- clean Sb-terminated Si(001)-(2×1), reaction Ge (adatom) + Sb (top layer) → Ge (top layer) + Sb (adatom) (incorporation of an adatom), lateral cell area of 2.36 nm²: r2SCAN+rVV10 average Ge-surface bond length for an adsorbed Ge atom 2.67 Å
- clean Si(001)-2×1, with its top layer of As, reaction Ge (adatom) + As (top layer) → Ge (top layer) + As (adatom) (incorporation of an adatom), 2.36 nm² cell: r2SCAN+rVV10 average Ge-surface bond length for an adsorbed Ge atom 2.46 Å
- GaN (0001) surface, 2×2, Ga adatoms, otherwise adsorbate-free, neutral Ge atom on Ga's site, lateral cell area of 1.05 nm²: r2SCAN+rVV10 (remark: the polar slab has an unscreened field) mean length of the Ge atom's bonds to the host (in an adatom's place) 2.52 Å, mean length of the Ge atom's bonds to the host (in the top atomic layer (a site that bears an adatom)) 2.15 Å, mean length of the Ge atom's bonds to the host (in the top atomic layer (a threefold site)) 1.94 Å, average Ge–host bond length for Ge in the third atomic layer 1.88 Å, mean length of the Ge atom's bonds to the host (in the fifth atomic layer) 1.88 Å